Simulation summary

Calculations on a neutral Al-on-Mo antisite in TiNbMoAl5 (space group P4/mmm) (32-atom cell, from the pure elements) with DFT (PBEsol) yield a defect formation energy of -0.88 eV.
With PET-OMat-S (machine-learned potential), we obtain for a neutral C_i center in Mg3Y3CuZnGa (space group P3) (27-atom cell, from the pure elements) a defect formation energy of 0.40 eV.
With r2SCAN+SOC, we obtain for a neutral Mg_La center in MgLa3O (space group Pm-3m) (40-atom cell, from the pure elements) (remark: doubtful: it includes the strain energy of another functional's geometry) a defect formation energy of 0.98 eV.
With r2SCAN+D3(BJ)-ATM, we obtain for a neutral Zn vacancy in BaMgAu2Zn2 (space group C2/m) (24-atom cell, from the pure elements) a defect formation energy of 0.90 eV.
With DFT-LDA, we obtain for a neutral Va_Ga center (next to 4 P) in In4Ga2P5As (space group Pm) (24-atom cell, from the pure elements) (remark: doubtful: it includes the strain energy of another functional's geometry) a defect formation energy of 4.39 eV.
Calculations on a neutral Ga vacancy (site 2 of 3) in Ga5Al3AsSb7 (space group Pmm2) (32-atom cell, from the pure elements) with optB86b-vdW (remark: doubtful: it includes the strain energy of another functional's geometry) yield a defect formation energy of 1.66 eV.
Calculations on a neutral Cs vacancy (16-fold site) in CsIn3 (space group F222) (24-atom cell, In-rich) with HSE06 hybrid DFT (remark: doubtful: it includes the strain energy of another functional's geometry) yield a defect formation energy of 0.30 eV.
Calculations on a neutral B_i center in CaLa3Pd12 (space group P4/mmm) (32-atom cell, from the pure elements) with PET-OMat-S (machine-learned potential) yield a defect formation energy of -0.95 eV.